Computed values

Task: estimate the PBE+D3(BJ) result for a two-dimensional crystal of rhombohedral Ga2TeSe (R3m, No. 160) (1 layer) (remark: doubtful).
Answer: EA 3.82 eV

Task: estimate the DFT-PBE result for the neutral Vac_{Ni} defect in trigonal TiNi2Al3 (P-3m1, No. 164) (24-atom cell, from the pure elements).
Answer: formation energy E_f 1.47 eV

Q: What does DFT (r2SCAN) give for trigonal AgCuAl3 (P3m1, No. 156)?
A: The density of states within about 0.4 eV of the Fermi energy is 0.258 states/eV per atom.

Task: estimate the DFT-PBE result for cubic CsBa3 (Fm-3m, No. 225).
Answer: incompressibility 17 GPa

Q: What does DFT-PBE give for the (010) surface of YTaO4 (P21/c) (4.9 Å film)?
A: The surface formation energy is 0.66 J m-2.

Q: What does DFT-PBE give for a sheet of Sc3Sb3Se2STe6 (remark: doubtful)?
A: The ionization energy is 3.55 eV.

Q: What does DFT-PBE give for the (10-10) surface of LiAuSn (P63/mmc) (8.2 Å film)?
A: The density of states within about 0.2 eV of the Fermi energy is 0.311 states/eV per atom.

Q: What does PBE+D3(BJ) give for Sb substituting for Te in trigonal Te (P3221) (1 in 27) (remark: doubtful: the k-mesh, or the interpolation on it, may be too coarse)?
A: The lattice parameter along the a axis is 4.346 Å, the unit-cell edge length c is 6.017 Å, the avg. dopant–NN distance (2 neighbors) is 2.938 Å and the volume change per atom is -0.107 %.

Q: What does DFT (r2SCAN) give for LuThAl6 (P-6m2)?
A: The incompressibility is 84 GPa.

Q: What does DFT-PBEsol give for the neutral Cu_{i} defect in tetragonal AgBiMo2O8 (I-4, No. 82) (24-atom cell)?
A: The maximum site-projected spin moment is 0.114 μ_B.

Q: What does DFT-PBE give for orthorhombic Ca2PbO4 (Pbam, No. 55)?
A: The polycrystalline shear modulus in the Voigt-Reuss-Hill approximation is 51.65 GPa, the Hill Young's modulus E_H is 132.9 GPa, the Poisson's ratio (Voigt–Reuss–Hill average) is 0.286, the longitudinal wave speed c_L in a polycrystal is 5.431 km/s, the S-wave velocity of the polycrystalline material is 2.972 km/s and the elastic Debye temperature θ_D is 406.9 K.

Task: estimate the DFT-PBEsol result for the neutral Vac_{Pt} defect in cubic Cu3Pt (Pm-3m, No. 221) (32-atom cell).
Answer: average outward relaxation of the first-neighbor shell around the defect -0.045 Å and largest atomic shift in the host crystal 0.045 Å

Task: estimate the DFT-PBE result for the (11-20) face of rhombohedral Zr3NbC4 (R-3m, No. 166) (4.9 Å film).
Answer: mean nearest-neighbour distance 2.228 Å, separation of the film's two opposite outermost atomic planes 3.228 Å and shortest nearest-neighbor distance 2.148 Å

Task: estimate the DFT-PBEsol result for P substituting for S (site 1 of 5) in ZnS (Cm) (1 in 15).
Answer: substitutional energy 2.40 eV

Q: What does DFT-PBEsol give for InGaP2 (P3m1)?
A: The lattice parameter along the a axis is 3.987 Å and the unit-cell edge length c is 6.587 Å.

Task: estimate the GFN1-xTB (tight binding) result for SnSi7 (C2/m).
Answer: mean atomic volume 22.9 Å³ per atom